| Formula | System | Theory | Remark | in-plane (⊥ c) coefficient of linear thermal expansion at 300 K [10⁻⁶/K] |
|---|---|---|---|---|
| tetragonal platinum monosulfide | under an applied pressure of 2.5 GPa | PBEsol | doubtful | 1.468 |